{"compound": "monoclinic YNbO4", "system": "substitutional Cd impurity at the Nb site (CdNb), 1 in 4", "method": "mBEEF", "remark": "doubtful: it includes the strain energy of another functional's geometry", "substitutional energy [eV]": 11.95}